Calculated properties

| compound | space group | system | method | computed bandgap [eV] |
|---|---|---|---|---|
| Ag4MgCaSi2S8 | Amm2 | - | r²SCAN | 1.92 |
| Al2In3PSb4 | C2 | under biaxial strain of +3% in the (001) plane, other dimensions fixed | evGW@r2SCAN | 0.72 |